First-principles data

formula & case & method & remark & ¹⁷O quadrupole coupling constant (C_Q) [MHz] \\
\hline
low-density a-InGaZnO4 model with ρ = 4.75 g·cm⁻³ & O atom (bonded to 2 In and 1 Ga; 3.21 Å from the defect) at interstitial H (charge +1; as a hydroxyl; nearest metals Ga at 2.5 Å, In at 2.8 Å, In at 2.9 Å, In at 3.0 Å and In at 3.0 Å) & HSE06 on r2SCAN geometries & such values missed their lab check; a learned potential made the glass; includes a lasting rearrangement of the glass & 3.43 \\